[SevenNet-l3i5 (machine-learned potential)] InSi2VO8 [I-4m2]: frequency of the lowest Γ-point optical mode (negative values denote imaginary frequencies) = 135.1 cm^-1
[rev-vdW-DF2] HfTe₂ [P3̄m1, No. 164], +1.2% uniaxial deformation along [0001]: frequency of the lowest Γ-point optical mode (negative values denote imaginary frequencies) = 90.27 cm^-1
[EAM (force field)] hcp Co [P63/mmc]: frequency of the lowest Γ-point optical mode (negative values denote imaginary frequencies) = 131.9 cm^-1
[GGA-PBE] ordered Si₀.₃₇₅Ge₀.₆₂₅ [P4̄3m, No. 215], (001) in-plane biaxial strain of +0.5%: frequency of the lowest Γ-point optical mode (negative values denote imaginary frequencies) = 86.93 cm^-1
[MACE-MPA-0 (machine-learned potential)] Ca₄CSI₂ [C2/m, No. 12]: frequency of the lowest Γ-point optical mode (negative values denote imaginary frequencies) = 59.15 cm^-1
[GFN1-xTB (tight binding)] Sn2GeSi [P3m1], at 1.5 GPa: frequency of the lowest Γ-point optical mode (negative values denote imaginary frequencies) = 15.87 cm^-1
[LDA] cubic InP [F4̄3m, No. 216], -4.5% biaxial strain parallel to (001), zero out-of-plane strain: frequency of the lowest Γ-point optical mode (negative values denote imaginary frequencies) = 341.4 cm^-1
[r²SCAN+rVV10] Bi₂Te₂S [R3̄m, No. 166], (0001) in-plane biaxial strain of +3.6%: frequency of the lowest Γ-point optical mode (negative values denote imaginary frequencies) = 34.60 cm^-1